DFT results

At the r²SCAN level, AlTi7N8 (Fm-3m) shows a ΔEf of -1.8 eV/atom. At the r²SCAN level, cubic Pd2P (Pa-3) shows a ΔEf of -0.3 eV/atom. According to r2SCAN+rVV10, cubic Sm3Au3Sb4 (I-43d) (remark: 4f moments left out) has a magnetization M of 0.0 μ_B/atom. At the r²SCAN level, monoclinic K2SrCu2Ge2Se6 (C2) shows a ΔEf of -0.9 eV/atom. At the r²SCAN level, the (010) surface of Ca3MoO6 (P21/c) shows a specific surface energy of 1.0 J/m². According to r²SCAN, tetragonal lanthanum platinum borocarbide (I4/mmm) has a ΔEf of -0.7 eV/atom. At the r2SCAN+rVV10 level, the (010) surface of MgGa2Se4 (Pnnm) shows an ionisation energy of 6.4 eV. At the r²SCAN level, triclinic HfZr3Sn4O12 (P1) shows a V/N of 14 Å3/atom. According to r²SCAN, Ba2LuZrHO5 (Pmc21) has a ΔEf of -3.1 eV/atom. At the r2SCAN+U level, MgNiIr5CdB2 (Cmmm) shows a G-modulus of 93 GPa and a Young modulus of 248 GPa. According to r2SCAN+rVV10, the (301) surface of Na2InGaTe4 (I-42m) has a specific surface energy of 0.4 J/m². According to r²SCAN, a (0001)-oriented rhombohedral Sc2MgHfGa2B7 surface (R-3m) has an E_vac − EF of 4.6 eV. At the r²SCAN level, orthorhombic MgRe2N4 (Pbcn) shows a G-modulus of 107 GPa and a Young modulus of 273 GPa. According to r²SCAN, orthorhombic Sc5Ir2Ga5 (Immm) has a magnetization M of 0.0 μ_B/atom. According to r²SCAN, monoclinic Lu8O11 (Cc) has a G-modulus of 68 GPa and a Young modulus of 177 GPa. According to r2SCAN+rVV10, a (110)-oriented orthorhombic LiSn2O3(OH)3 surface (Pmn21) has an ionisation energy of 6.6 eV. According to r²SCAN, orthorhombic AgNiF3 (Pnma) has a V/N of 12 Å3/atom. According to r²SCAN, tetragonal GaIr2O6 (P42/mnm) has a bulk modulus of 260 GPa. At the r2SCAN+rVV10 level, L21 Fe2VGa shows a V/N of 12 Å3/atom. At the r²SCAN level, LaPt (Pnma) shows a V/N of 25 Å3/atom. At the r²SCAN level, Ge7As5 (Pbam) shows a V/N of 29 Å3/atom. At the r²SCAN level, a (110)-oriented tetragonal BaIr2P4 surface (I4/mmm) shows a specific surface energy of 0.6 J/m². At the the study of a defect (r2SCAN, against HSE06's band edges) level, the Cu interstitial in pure-silica chabazite (silicon dioxide) (R-3m) shows an E_form (mid-gap Fermi level, growth conditions favoring the defect) of 2.19 eV and a Cu_i formation energy (EF at midgap, elemental Cu reference) of 2.19 eV. At the r2SCAN+U level, orthorhombic PtTi2O6 (Pnma) shows a magnetization M of 0.0 μ_B/atom. According to r²SCAN, tetragonal FeGaAlSe4 (I-4) has a magnetization M of 0.0 μ_B/atom. According to the study of doping limits (r2SCAN, against HSE06's band edges), trigonal GeSi3 (P-3m1) has a Fermi-level limit for hole doping, measured upward from the top of the valence band of -1.69 eV and an EC − EF at the n-type doping limit of -0.72 eV. According to r²SCAN, In3Ti8O17 (C2/m) (remark: the magnetic order is undecided) has a magnetization M of 0.0 μ_B/atom. According to the study of a defect (r2SCAN+rVV10, against HSE06's band edges), the H interstitial in rhombohedral B5Se2S3 (R-3m) has an E_form (mid-gap Fermi level, growth conditions favoring the defect) of 2.68 eV. According to r2SCAN+U, a (10-14)-oriented rhombohedral Ni13Rh2O16 surface (R-3m) (on: cation) has an adsorption energy for H2O bound to a cationic metal or metalloid centre of -1.11 eV, an adsorption energy for NH3 bound to a cationic metal or metalloid centre of -1.61 eV and an adsorption energy difference (H2O minus NH3) at a metal or metalloid cation site of 0.50 eV. At the r2SCAN+rVV10 level, Na2Sr7O8 (P-3m1) shows a ΔEf of -2.7 eV/atom. At the r²SCAN level, trigonal Be2TiN2 (P-3m1) shows a mass density of 4.10 g/cm3, an E_coh of 5.60 eV/atom and a total density of states (TDOS) at EF of 0.17 per eV per atom. According to r2SCAN, initial state alone, hexagonal calcia (P63/mmc) (element: O) has a mean initial-state EB(O 1s) of 525.84 eV and a range of initial-state O 1s binding energies across sites of 0.30 eV.